First-principles data

Compound  Case  Theory  Remark  Result
interstitial-type O defect near the boundary of non-crystalline SiO2 on non-crystalline InGaZnO4  in the amorphous InGaZnO4 layer, 6.2 Å away from interface 2, +2 state bound to 1 In + 1 O + 1 Zn, -2 state to 2 Ga + 1 In + 1 Zn  TASK  one site in one model; a metastable level in HSE06; the glass itself may hold the carrier; the defect moves or rebonds away from this site; the same calculation in HSE06 missed its lab check  E(+1/0) − EV, with EV of amorphous InGaZnO4 0.24 eV
an O vacancy with added H near the interface of amorphous Al2O3 on amorphous InGaZnO4  0.4 Å into the amorphous Al2O3 from interface 2  HISS  one site in one model; a metastable level in HSE06; the passivant doesn't stay bonded at the defect; includes a wider rearrangement of the stack; the same calculation in HSE06 missed its lab check  E(+2/+1) − EV, with EV of amorphous InGaZnO4 2.64 eV